NbFeIr6 (space group P-6m2) by DFT-r2SCAN (remark: not the ground state) → average volume per atom 14.4 Å³ per atom
Sr2NiCuSb2 (space group P-6m2) by SevenNet-l3i5 (machine-learned potential) → average volume per atom 25.8 Å³ per atom
SrOBr (space group C2/m) by mBEEF → calculated energy band gap 3.88 eV
NaC2Se2 (space group C2/m) by DD-RSH-CAM → calculated energy band gap 1.77 eV
TiRu5 (space group P-62m) by DFT-HSE06 → ΔEf -0.13 eV/atom
GaAl2P3 (space group P3m1) by AM05 → average volume per atom 20.4 Å³ per atom
Y4HfZrP6 (space group Cmmm) by DFT-r2SCAN → D_calc 5.328 g/cc, mean nearest-neighbour (NN) spacing 2.708 Å, lattice parameter a 5.531 Å, lattice parameter b 16.53 Å, c lattice constant 5.530 Å, average distance d_avg from Zr to the 6 nearest atoms 2.736 Å
WVTiC3 (space group P-6) by DFT-r2SCAN → lowest ω_opt(Γ) (< 0 if imaginary) 155.1 cm-1
HfZr2Ni3 (space group P4/mmm) by DFT-r2SCAN → lattice parameter a 3.186 Å, c lattice constant 9.523 Å, D_calc 9.223 g/cc, mean nearest-neighbour (NN) spacing 2.729 Å, average distance d_avg from Ni to the 8 nearest atoms 2.757 Å
Mg2Hg4TeSe5 (space group Cm) by DFT-HSE06 → calculated energy band gap 0.89 eV
Hf2ZrS6 (space group Cm), +2% uniaxial strain along [100] by DFT-HSE06 → calculated lowest direct bandgap 1.937 eV, strain-induced change in total energy 2.486 meV atom⁻¹, σ (uniaxial, tension positive) 1.756 GPa
MoNbCSn (space group P-3m1) by PBEsol+SOC → DOS within ~0.2 eV of EF 0.576 states/eV per atom